Simulation summary

LDA predicts that rutile-type SiO2 (remark: doubtful: it includes the strain energy of another functional's geometry) has a relative total energy (P3121 phase taken as zero) of 3.20 meV atom⁻¹. rSCAN gives Te in Pm-3m, no. 221 (remark: doubtful: it includes the strain energy of another functional's geometry) a relative total energy (P3121 phase taken as zero) of 83.37 meV atom⁻¹.